{"compound": "Ga2AlPt3Zr3", "space_group": "No. 38", "method": "PET-OMAD-S (machine-learned potential)", "remark": "doubtful: the cell and its end members may not have kept one structure", "enthalpy of mixing ΔH_mix from the P-62m end members ZrPtGa and ZrPtAl [meV/atom]": -3.272}